{"formula": "TaNbVN3", "sg": "P3m1", "xc": "PBEsol", "unit-cell edge length a [Å]": 2.873, "lattice parameter c [Å]": 8.355}
{"formula": "L12 Ag3Au", "case": "(111) surface, film 4.8 angstroms in thickness", "xc": "PW91", "vacuum work function [eV]": 4.88}